Computed values

DFT (LDA) predicts that AlVC<sub>2</sub> (P6<sub>3</sub>mc, hexagonal) (remark: doubtful: it includes the strain energy of another functional's geometry) has an energy of formation of 0.18 eV/atom.